First-principles data

crystal  system  functional  remark  one-third of the trace of the ¹H hyperfine tensor [MHz]  smallest-magnitude principal value of the ¹H hyperfine tensor [MHz]  principal value of A(¹H) with the second-largest magnitude [MHz]  A_max(¹H) (hyperfine principal value of largest magnitude) [MHz]
amorphous mixed oxide of indium, gallium and zinc in the atomic proportions 10:1:1  H atom (neighbours Zn at 1.75 Å (which has 4 O), In at 2.23 Å (5 O); nearest O at 2.20 and 2.45 Å) with the most spin in its sphere at interstitial H (charge 0; as H on metal; nearest metals Zn at 1.7 Å, In at 2.2 Å, In at 2.8 Å, In at 3.0 Å and Ga at 3.2 Å)  r2SCAN  a learned potential made the glass; the structure isn't a minimum in HSE06; this form is never the stable one in HSE06  789  786  787  793
low-density non-crystalline InGaZnO4 (mass density 5.53 g/cm³)  H atom (neighbours Zn at 1.62 Å (which has 3 O), Zn at 1.69 Å (3 O); nearest O at 2.75 and 2.84 Å) at an O vacancy holding one H (charge 0; as H on metal; the missing O was bonded to 1 In and 2 Zn; nearest metals Zn at 1.3 Å, Zn at 2.1 Å, In at 2.1 Å, Ga at 3.1 Å and Zn at 3.7 Å)  LAK on r2SCAN geometries  not checked against measurements; a learned potential made the glass; it may ionize in a larger cell; this form is never the stable one in HSE06  102  100  100  107
Ga-Zn-O in the amorphous phase (Ga:Zn at. ratio 1:1)  H atom (neighbours Zn at 1.66 Å (which has 3 O), Zn at 1.68 Å (3 O); nearest O at 2.45 and 2.49 Å) at an O vacancy holding one H (charge 0; as H on metal; the missing O was bonded to 1 Ga and 3 Zn; nearest metals Zn at 2.0 Å, Zn at 2.0 Å, Ga at 2.0 Å, Zn at 2.1 Å and Zn at 3.6 Å)  HSE06 on r2SCAN geometries  not checked against measurements; a learned potential made the glass; this form is never the stable one in HSE06  2.6  1.5  1.8  4.6
amorphous mixed oxide of indium, gallium and zinc in the atomic proportions 5:1:3  H atom (neighbours Zn at 1.69 Å (which has 4 O), In at 2.20 Å (5 O); nearest O at 2.42 and 2.42 Å) with the most spin in its sphere at interstitial H (charge 0; as H on metal; nearest metals Zn at 1.7 Å, In at 2.2 Å, Zn at 2.6 Å, Ga at 3.0 Å and Ga at 3.2 Å)  HSE06 on r2SCAN geometries  a learned potential made the glass; the structure isn't a minimum in HSE06; this form is never the stable one in HSE06  943  939  943  947
Ga-Zn-O in the amorphous phase (Ga:Zn at. ratio 2:1)  H atom (neighbours Zn at 1.74 Å (which has 4 O), Zn at 1.79 Å (3 O), Zn at 2.07 Å (4 O); nearest O at 2.46 and 2.54 Å) at interstitial H (charge 0; as H on metal; nearest metals Zn at 1.7 Å, Zn at 1.8 Å, Zn at 2.1 Å, Ga at 3.3 Å and Ga at 3.5 Å)  r2SCAN  a learned potential made the glass; this form is never the stable one in HSE06  437  436  437  439
Ga-Zn-O in the amorphous phase (Ga:Zn at. ratio 5:1)  H atom (neighbours Ga at 1.55 Å (which has 3 O), Ga at 2.18 Å (3 O); nearest O at 2.46 and 2.74 Å) at an O vacancy holding one H (charge 0; as H on metal; the missing O was bonded to 3 Ga; nearest metals Ga at 1.7 Å, Ga at 1.8 Å, Ga at 2.0 Å, Ga at 3.2 Å and Ga at 3.5 Å)  r2SCAN  not checked against measurements; a learned potential made the glass; this form is never the stable one in HSE06  117  110  112  128
amorphous Ga-Zn oxide (Ga:Zn = 1:5)  H atom (neighbours Zn at 1.72 Å (which has 3 O); nearest O at 2.41 and 2.43 Å) with the most spin in its sphere at an O vacancy holding two H (charge +1; as two H on metals; the missing O was bonded to 2 Ga and 1 Zn; nearest metals Ga at 1.7 Å, Zn at 1.8 Å, Ga at 2.9 Å, Zn at 3.5 Å and Zn at 3.5 Å)  r2SCAN  a learned potential made the glass; this form is never the stable one in HSE06  829  828  829  831
amorphous mixed oxide of indium, gallium and zinc in the atomic proportions 1:3:6  H atom (neighbours In at 1.76 Å (which has 4 O), Zn at 1.91 Å (4 O); nearest O at 2.34 and 2.77 Å) at an O vacancy holding one H (charge 0; as H on metal; the missing O was bonded to 1 In and 2 Zn; nearest metals Zn at 1.8 Å, In at 2.2 Å, Zn at 2.5 Å, Zn at 2.8 Å and Zn at 3.0 Å)  HSE06 on r2SCAN geometries  not checked against measurements; a learned potential made the glass; it may ionize in a larger cell; this form is never the stable one in HSE06  6.7  5.2  5.7  9.3